Computed values

Formula, Symmetry, Case, Theory, e²qQ/h of ²⁷Al [MHz], Local spin population from Voronoi analysis [electrons]
α-Al2O3, R-3c, "La on Al's site, charge +2, spin 1, about C1 symmetry, nucleus: Al with 5 O at 1.78 to 2.01 Å, 2.25 Å from the atom with the most spin, mean of 2 alike", r²SCAN on HSE06 geometries, -7.81, -0.004